DFT results

Calculations on NbW3O8 in Cm with GGA-PBEsol yield an average distance from the W site to the atoms in its nearest-neighbour shell of 2.014 Å.